GGA-PBE gives SrCaZr2Nb4O16 [C2] a mean distance from Ca to its 8 nearest neighbours of 2.416 Å and a mean distance from Sr to its 8 nearest neighbours of 2.487 Å.